First-principles data

We ran r2SCAN+rVV10 on a surface Hf atom (bonded to 6 O, and to N of the adsorbate; 1.5 Å below the adsorbate-free surface's top heavy atom; one of 2 alike) beside intact adsorbed Sn(NMe2)4 on hydroxylated monoclinic HfO2(-111), with 2.3 terminal OH and 2.3 bridging OH per nm² (coverage 0.76 per nm²) (remark: at best metastable, as a reacted form is lower) and found that its distance from Hf to its nearest bonded O neighbour is 2.05 angstrom, its length of the longest hafnium–oxygen bond is 2.19 angstrom and its surface–adsorbate Hf–N bond length is 2.38 angstrom.